DFT results

Formula & Case & Theory & Remark & Result \\
\hline
aqueous cleavage of the Si-O bond of Si(OH)3-OCH3 (a cluster model of deposited SiO2) by water (helped by H3PO4) & 3 added explicit waters, c(etchant) = 1 mol/L, along the associative path & ωB97M-V/C-PCM//B3LYP-D4 & this method missed its lab check; in ωB97M-V/SMD it lies below a neighboring minimum, so is no barrier from that side & Gibbs energy of the second transition state relative to the separated reactants (Si-O breaks and H transfer, 25 °C) 66.4 kJ/mol \\
the aqueous cleavage of the Si-N bond of Si(OH)3-NHSi(NH2)3 (a cluster model of silicon nitride) by water (helped by H3PO4) & 3 further explicit waters, etchant at 1 mol/L, associative path & r2SCAN-D4/SMD//B3LYP-D4 & this method missed its lab check; in ωB97M-V/SMD it lies below a neighboring minimum, so is no barrier from that side & Gibbs energy of the second transition state relative to the separated reactants (H transfer, 25 °C) 22.6 kJ/mol \\